{"formula": "gaseous Zn(OEt)2", "case": "name: diethoxozinc", "xc": "G0W0@ωB97X-D3(BJ)//ωB97X-D3(BJ)", "remark": "not checked against measurements", "EB of occupied level 8 (numbered from the HOMO, degenerate levels grouped) [eV]": 15.2, "EB of occupied level 9 (numbered from the HOMO, degenerate levels grouped) [eV]": 15.4, "EB of occupied level 10 (numbered from the HOMO, degenerate levels grouped) [eV]": 16.0, "EB of occupied level 11 (numbered from the HOMO, degenerate levels grouped) [eV]": 16.1, "EB of occupied level 12 (numbered from the HOMO, degenerate levels grouped) [eV]": 17.6, "EB of occupied level 13 (numbered from the HOMO, degenerate levels grouped) [eV]": 17.6}
{"formula": "gaseous ZnMe2(NCMe)", "case": "name: (acetonitrile)dimethylzinc", "xc": "G0W0@ωB97X-D3(BJ)//ωB97X-D3(BJ)", "remark": "not checked against measurements", "EB of occupied level 8 (numbered from the HOMO, degenerate levels grouped) [eV]": 15.5, "EB of occupied level 9 (numbered from the HOMO, degenerate levels grouped) [eV]": 15.6, "EB of occupied level 10 (numbered from the HOMO, degenerate levels grouped) [eV]": 15.7, "EB of occupied level 11 (numbered from the HOMO, degenerate levels grouped) [eV]": 16.7, "EB of occupied level 12 (numbered from the HOMO, degenerate levels grouped) [eV]": 18.1, "EB of occupied level 13 (numbered from the HOMO, degenerate levels grouped) [eV]": 20.7}
{"formula": "gaseous ZnH(SiMe3)", "case": "name: hydrido(trimethylsilyl)zinc", "xc": "G0W0@ωB97X-D3(BJ)//ωB97X-D3(BJ)", "remark": "not checked against measurements", "EB of occupied level 8 (numbered from the HOMO, degenerate levels grouped) [eV]": 16.9, "EB of occupied level 9 (numbered from the HOMO, degenerate levels grouped) [eV]": 21.9, "EB of occupied level 10 (numbered from the HOMO, degenerate levels grouped) [eV]": 22.8}
{"formula": "gaseous InMe2(CH2tBu)", "case": "name: dimethyl(neopentyl)indium", "xc": "G0W0@ωB97X-D3(BJ)//ωB97X-D3(BJ)", "remark": "not checked against measurements", "EB of occupied level 8 (numbered from the HOMO, degenerate levels grouped) [eV]": 13.7, "EB of occupied level 9 (numbered from the HOMO, degenerate levels grouped) [eV]": 14.0, "EB of occupied level 10 (numbered from the HOMO, degenerate levels grouped) [eV]": 15.2, "EB of occupied level 11 (numbered from the HOMO, degenerate levels grouped) [eV]": 17.6, "EB of occupied level 12 (numbered from the HOMO, degenerate levels grouped) [eV]": 21.1, "EB of occupied level 13 (numbered from the HOMO, degenerate levels grouped) [eV]": 21.5}